DFT results

Formula	Space group	Functional	Remark	ΔE_f [eV per atom]
AgZn2GaO4	I-42m	r²SCAN	-	-1.47
HfTiVTe6	P3m1	LDA	doubtful: it includes the strain energy of another functional's geometry	-0.57
La2PdAuO6	R-3	GGA-PBEsol	-	-1.88
Mg2Zn3SSe4	R3m	LAK	doubtful: it includes the strain energy of another functional's geometry	-1.13